{"compound": "SiMe2(NMe2)2 adsorbed on bare Cu2O(111)", "system": "non-dissociative adsorption, θ = 0.81 nm⁻²", "method": "r2SCAN+rVV10", "remark": "the surface is metastable, as it has a lower form", "shortest N-Cu bond length between adsorbate and surface [Å]": 1.97, "largest change in Si-N bond length on adsorption [Å]": 0.108, "largest change in C-N bond length on adsorption [Å]": 0.050, "largest change in Si-C bond length on adsorption [Å]": -0.019}
{"compound": "NH₂ on clean Cu(111)", "system": "non-dissociative adsorption, θ = 1.14 nm⁻²", "method": "RPBE", "shortest N-Cu bond length between adsorbate and surface [Å]": 2.00}